Simulation summary

CdN2Ti (R-3m, no. 166); DFT (r2SCAN); hole effective mass (harmonic mean over directions): 0.341 mₑ
P2SSe2 (R-3m, no. 166); r²SCAN+D3(BJ); hole effective mass (harmonic mean over directions): 0.269 mₑ
Mg2Zn3Se5 (R3m); DFT (r2SCAN); hole effective mass (harmonic mean over directions): 0.411 mₑ
Ag2AlBSe4 (I-4, no. 82); DFT-LDA (remark: doubtful); hole effective mass (harmonic mean over directions): 0.683 mₑ
BGaP4Sb2 (Pm, no. 6); DFT (r2SCAN); hole effective mass (harmonic mean over directions): 0.559 mₑ
IrPbV (F-43m, no. 216); DFT (r2SCAN); hole effective mass (harmonic mean over directions): 0.867 mₑ
AsBr5Rb2 (I4mm, no. 107); DFT (r2SCAN); hole effective mass (harmonic mean over directions): 2.607 mₑ; maximum phonon frequency at Γ (simulation cell): 280.0 cm-1
Ca2LaNbO6 (I4/m, no. 87); r²SCAN+D3(BJ)-ATM (remark: doubtful); hole effective mass (harmonic mean over directions): 1.586 mₑ
rock-salt BrNa, uniaxial strain ∥ [110]: +2%, transverse dimensions constant; rSCAN; hole effective mass (harmonic mean over directions): 1.117 mₑ
BiGaO6Se (P312, no. 149); DFT (r2SCAN); hole effective mass (harmonic mean over directions): 0.574 mₑ
BaPdO3 (P63mc); MS1 (remark: doubtful); hole effective mass (harmonic mean over directions): 3.332 mₑ
Br6Cs2IrK (Fm-3m, no. 225); DFT (PBEsol); hole effective mass (harmonic mean over directions): 2.484 mₑ; isotropic shear modulus μ (Hill approximation): 7.96 GPa; Young's modulus (Voigt–Reuss–Hill average): 20.80 GPa; single-crystal elastic constant C11: 41.82 GPa; single-crystal elastic constant C12: 6.03 GPa; single-crystal elastic constant C44: 4.30 GPa
AsCu2S8Sb (C2, no. 5); r²SCAN+D3(BJ)-ATM+SOC; hole effective mass (harmonic mean over directions): 1.797 mₑ
Lu2O7TaY (Cmcm, no. 63); hybrid DFT (HSE06); hole effective mass (harmonic mean over directions): 1.456 mₑ
Mg2O7SrZr2 (Imm2, no. 44); AK13; hole effective mass (harmonic mean over directions): 1.950 mₑ
Sr4ZnCdAs4 (Cm); vdW-DF2 (remark: doubtful: the gap is so narrow that the bands may be inverted); hole effective mass (harmonic mean over directions): 0.153 mₑ